Within PBEsol, Ba₃SrAsSe₂I (space group Pm, No. 6) is found to have a formation energy of -1.8 eV per atom.

Within HSE06, La₅Ga (space group Cmmm, No. 65) (remark: doubtful: it includes the strain energy of another functional's geometry) is found to have a formation energy of -0.1 eV per atom.